Simulation summary

1. V2MnRh3 (space group Cmmm): r2SCAN meta-GGA average imaginary part of the interband relative permittivity (800–2500 nm) 46
2. Ba2AlSbAs (space group P2_1/m): r2SCAN+rVV10 average imaginary part of the interband relative permittivity (800–2500 nm) 5.6
3. Ca2Mg3Au9 (space group C222): r2SCAN meta-GGA average imaginary part of the interband relative permittivity (800–2500 nm) 35
4. HfNb2C2 (space group Immm): r2SCAN meta-GGA average imaginary part of the interband relative permittivity (800–2500 nm) 23
5. Y2RhPt (space group Amm2): r2SCAN meta-GGA average imaginary part of the interband relative permittivity (800–2500 nm) 25
6. Hf7B6CN2 (space group Cmmm): r2SCAN meta-GGA average imaginary part of the interband relative permittivity (800–2500 nm) 32
7. V4FeRu5 (space group P4/mmm): r2SCAN meta-GGA average imaginary part of the interband relative permittivity (800–2500 nm) 37
8. CoPdIn2 (space group P4/mmm): r2SCAN meta-GGA average imaginary part of the interband relative permittivity (800–2500 nm) 14
9. MgZr2Rh2 (space group Immm): r2SCAN meta-GGA average imaginary part of the interband relative permittivity (800–2500 nm) 30
10. Nb4SbS8 (space group P6_3/mmc): r2SCAN meta-GGA average imaginary part of the interband relative permittivity (800–2500 nm) 4.5
11. TiPdBi (space group I4/mmm): r2SCAN meta-GGA average imaginary part of the interband relative permittivity (800–2500 nm) 29
12. Ru2ZnB (space group Cmcm): r2SCAN meta-GGA average imaginary part of the interband relative permittivity (800–2500 nm) 28